First-principles data

With r2SCAN meta-GGA, we obtain for LiBeNbO3 (space group P3m1, No. 156) a shear modulus of 122 GPa and an E of 298 GPa. With r²SCAN+rVV10, we obtain for ordered K0.5Na0.5NbTe2 (space group P21/m, No. 11) a shear modulus of 26 GPa and an E of 66 GPa.